First-principles data

| Crystal | Space group | System | Functional | Remark | Result |
|---|---|---|---|---|---|
| As2Se3 with an amorphous structure | - | reaction As-Se + H2O → As-OH + H-Se of one molecule with one As-Se bond, at one 2.5 Å bond picked as typical, with the attacked As bonded to 3 Se, and the leaving Se to 2 As at an angle of 88° to the bond | r²SCAN+rVV10 | this method missed its lab check on reaction energies; a learned potential made the glass; the attacked bond doesn't fully break | energy of reaction from the separated gas molecule and glass, negative when energetically favored 0.77 eV |
| conversion of adsorbed CH2CH(C)O and adsorbed oxygen into adsorbed CHCH(C)O and adsorbed OH on Mo(111) | - | - | harmonic transition-state theory on r²SCAN+rVV10//rev-vdW-DF2 | the same calculation in rev-vdW-DF2 missed its lab check on barriers | log10 of the forward rate coefficient in s⁻¹ per surface site at 200 °C, for unit coverages of the reactants -3.6; log10 of the forward rate coefficient in s⁻¹ per surface site at 300 °C, for unit coverages of the reactants -0.7; log10 of the forward rate coefficient in s⁻¹ per surface site at 400 °C, for unit coverages of the reactants 1.4; log10 of the site-normalized backward rate constant in s⁻¹ at unit coverages, 300 °C 1.2 |
| clean Cu(111) surface | - | tetrakis(dimethylamido)hafnium adsorbed on a full inhibitor layer of methanesulfonic acid (bound by MeSO3H → CH3SO3* + ½ H2; 5.4 per nm²), less one molecule per cell,, 1.48 nm² cell | transition-state theory on rev-vdW-DF2//r²SCAN+rVV10 | not checked against measurements; the inhibitors move aside, over an unknown barrier; the reference layer relaxed to a lower form; with estimated vibrations | molecular desorption activation energy from the local Arrhenius slope at 250 °C 0.98 eV; log10 of the rate constant for non-dissociative desorption in s⁻¹ at 150 °C 10.6; log10 of the rate constant for non-dissociative desorption in s⁻¹ at 250 °C 12.9 |
| amorphous 1:1:2 indium-gallium-zinc oxide | - | Zn atom (bonded to 4 O; 3.40 Å from the defect) at an O vacancy (charge +2; the missing O was bonded to 2 In and 1 Ga; nearest metals In at 2.2 Å, Ga at 2.5 Å, In at 2.5 Å, Zn at 3.4 Å and In at 3.9 Å) | HSE06 on r²SCAN geometries | such values missed their lab check; a learned potential made the glass; includes a lasting rearrangement of the glass | QCC C_Q for Zn-67 20.0 MHz |
| Rh | Fm-3m | self-supporting film (orientation (100), thickness 1.14 nm), 6 atomic layers, with 6.9 O atoms/nm² adsorbed in an ordered layer on the top face | RPBE on rescaled r²SCAN geometries | - | density of states at the Fermi energy per conductor atom 1.61 states/(eV atom) |
| Si3N4 with an amorphous structure | - | reaction Si-N + H2 → Si-H + H-N of one molecule with one Si-N bond, at one 1.79 Å bond picked for a low transition state, with the attacked Si bonded to 4 N, and the leaving N to 3 Si at angles of 108° and 123° to the bond | PBE0-D3(BJ) on r²SCAN+rVV10 geometries | not checked against measurements; a learned potential made the glass | relative energy ΔE of the reactant complex (free gas + empty glass = 0) 0.70 eV |
| amorphous Ga-Zn oxide (Ga:Zn = 2:1) | - | O atom (bonded to 2 Ga and 1 Zn; 2.89 Å from the defect) at an O vacancy (charge 0; the missing O was bonded to 1 Ga and 2 Zn; nearest metals Zn at 1.3 Å, Ga at 1.8 Å, Zn at 2.8 Å, Ga at 3.0 Å and Zn at 3.1 Å) | r2SCAN | not checked against measurements; a learned potential made the glass; includes a lasting rearrangement of the glass; with the core hole its sign may differ | O 1s BE shift (initial state only) vs. mean O BE of the defect-free film -0.52 eV; defect-induced initial-state shift in the O 1s binding energy of the same atom -0.12 eV |
| acetylacetone (enol) adsorbed on Ru(0001), with a quarter layer of O in hcp hollows (2×2) | - | coverage 0.99 per nm², intact | r²SCAN+rVV10 | - | adsorption-induced deformation energy of the surface 0.06 eV; deformation energy of the adsorbate 0.19 eV; E_int between the deformed adsorbate and surface -1.56 eV; Ec^nl contribution to E_ads -0.48 eV |
| gas-phase dissociation nPrCOOH → CH3CH2CHC(O)OH + H | - | parent molecule: butyric acid | CCSD(T)//ωB97X-D3(BJ) | not checked against measurements | bond cleavage energy at 0 K 4.00 eV |
| dissociation of CH4* into CH3* and H* on Si-terminated hexagonal MoSi2(10-11) | - | - | rev-vdW-DF2 | not checked against measurements | ΔE_rxn (species adsorbed separately) -0.31 eV |
| Ce(OH)2(H2O)5⁺ (aq) | - | distorted capped trigonal prismatic, doublet | B3LYP-D4/C-PCM with no outer waters | - | highest harmonic vibrational frequency 3845 cm⁻¹ |
| amorphous Ga-Zn oxide (Ga:Zn = 1:5) | - | O vacancy (charge +1; the missing O was bonded to 1 Ga and 2 Zn; nearest metals Ga at 1.8 Å, Zn at 1.8 Å, Zn at 1.8 Å, Zn at 3.1 Å and Zn at 3.4 Å) | LAK on r²SCAN geometries | not checked against measurements; a learned potential made the glass; this form is never the stable one in HSE06 | overall ESR hyperfine broadening from In, Ga and H nuclei (standard deviation σ) 41.6 mT; second-moment width √M2 of the full In, Ga and H ESR hyperfine envelope omitting the nucleus with the largest share of M2 4.6 mT; spin participation ratio (as a fraction of a cell of about 150 atoms) 0.077 |
| the reaction TaF* → Ta* + F* on Si-terminated TaSi2(10-12) | - | - | rev-vdW-DF2 | this method missed its lab check; the top lies below the separated reactants or products | ETS − EIS, with the adsorbed reactant as initial state 1.24 eV |
| c-Si | - | Cr at an interstitial site (Cr(i)), charge +1, spin 5/2, about Td symmetry, nucleus: Cr with 10 Si at 2.47 to 2.76 Å, part of the defect and with the most spin | r²SCAN on HSE06 geometries | transition-metal guests' couplings missed their lab check; the orbital term is left out, and may be large; in a test radical the isotropic part was over 25% off the all-electron value | isotropic ⁵³Cr hyperfine coupling constant 8.11 MHz; chromium-53 anisotropic hyperfine coupling T (A∥ = a_iso + 2T) 0.00 MHz |
| clean C54 TiSi2(001) surface | - | Si atom (in C8H21N2Si; bonded to H and 2 N, and to Si of the surface) of reacted SiH2(NHtBu)2 (split into C8H21N2Si (on Si and Ti) and H (on Si)), coverage 0.64 per nm² | r²SCAN on r²SCAN+rVV10 geometries | the thin slab distorts; the surface is metastable, as it has a lower form; other products may be lower | Q_Bader of Si (ground state) 1.92 e; QTAIM charge of Si in the presence of the core hole, including the hole's charge 1.20 e; change in adsorbate Bader electron population from the ground state to the core-hole state (overestimates electron transfer) 1.08 |
| gas-phase dissociative electron attachment e⁻ + EtCOMe → CH3CHC(O)CH3⁻ + H | - | parent molecule: 2-butanone | B2GP-PLYP-D3(BJ)//ωB97X-D3(BJ) | not checked against measurements | minimum energy thermochemically required for the reaction at 0 K 2.29 eV |
| amorphous In-Ga-Zn oxide (In:Ga:Zn = 2:1:2) | - | In atom (bonded to 5 O at 2.05 to 2.33 Å), defect-free, quenched sample 3 | r2SCAN | such values missed their lab check, which had only other elements; a learned potential made the glass | C_Q(¹¹⁵In) -290 MHz; EFG tensor asymmetry 0.34 |
| one Re atom on free-standing monolayer 1H-MoS2 with one S vacancy in the upper face | - | - | HSE06+rVV10 on r²SCAN+rVV10 geometries | the same calculation in r2SCAN+rVV10 missed its lab check; a second code binds it more weakly | ETS (through-sheet penetration, free atom = 0) -1.23 eV |
| ZnEt2 adsorbed on hydroxylated monoclinic ZrO2(-111), with 4.5 bridging OH per nm² | - | coverage 0.75 per nm², intact | RPA@PBEsol//r²SCAN+rVV10 | not checked against measurements; a bond of the surface opens | Ead (negative values indicate attraction to the surface) -1.23 eV |
| AlBr2(ads) on W(110) | - | - | r²SCAN+rVV10//rev-vdW-DF2 | the same calculation in rev-vdW-DF2 missed its lab check; a bond is so stretched that an adsorbate may be little more than its pieces; some starts fell apart, so it may be short-lived | formation energy w.r.t. Al(s) + HBr(g) + H2(g) -4.68 eV |
| amorphous SiO2 with 4.1 OH per nm² | - | Cl atom (bonded to In; accepting an H bond from O) of intact adsorbed InCl3, coverage 0.69 per nm² | r²SCAN+rVV10 | one small patch, and a learned potential made the glass; the surface is metastable, as it has a lower form | Cl-In bond distance 2.38 Å; H-to-acceptor distance in the hydrogen bond received from oxygen 2.22 Å; z − z(top heavy atom of the adsorbate-free surface) 1.7 Å |
| surface-chlorinated rutile-type TiO2(110) with Cl areal densities of 2.6 nm⁻² (terminal) and 2.6 nm⁻² (bridging) | - | etch step *TiCl2 + *O + HF(g) + H2O(g) → *TiCl2-F + *O-H + H2O(g) (HF splitting its H-F bond over TiCl2 and O, with H2O as the proton's relay), at a site where one Ti atom starts bonded to O at 1.83, O at 1.84, O at 1.96, O at 2.01, Cl at 2.47, Cl at 2.50 Å, 1.15 nm² cell | rev-vdW-DF2//r²SCAN+rVV10 | not checked against measurements; includes the strain of a crowded layer; other bonds change too; sensitive to the slab's thickness; the product isn't quite the equation's | net reaction energy including product desorption, relative to the separated reactants -0.45 eV; E(adsorbed products) − E(separated reactants) -1.23 eV; energy to desorb the gaseous product 0.78 eV |
| monoclinic HfO2 | P2_1/c | In incorporated on the Hf sublattice (InHf), charge 0, spin 1/2, about C1 symmetry, nucleus: O with 3 Hf at 2.16 to 2.25 Å and 1 In at 2.22 Å, 2.62 Å from the atom with the most spin | HSE06 | a lower, rearranged state exists | isotropic ¹⁷O HFCC -1.25 MHz; b(¹⁷O) in A∥ = a + 2b -3.86 MHz; ¹⁷O quadrupolar coupling constant CQ -1.22 MHz; asymmetry parameter of the electric-field-gradient (EFG) tensor 0.04; net unpaired spin inside the atomic Voronoi polyhedron 0.020 electrons; integrated p spin density inside the atomic PAW sphere 0.019 electrons |
| wz-Al0.67Sc0.33N with a cation-site Lu concentration of 12.5% | - | stress-free, one quasi-random Al26Sc16Lu6N48 cell | r2SCAN | - | longitudinal acoustic velocity along c (open circuit) 7.29 km s⁻¹ |